{"compound": "a-SiO2 (4.1 OH/nm²)", "system": "bis(tert-butylimido)bis(dimethylamido)molybdenum adsorbed, surface cell area 1.45 nm², p = 10 Pa", "method": "transition-state theory on r2SCAN+rVV10", "remark": "not checked against measurements; one patch of a glass that a learned potential made; the slab has a lower form", "log10(equilibrium coverage) of the molecularly adsorbed species at 250 °C, as a fraction of sites and with reactions neglected": -4.8}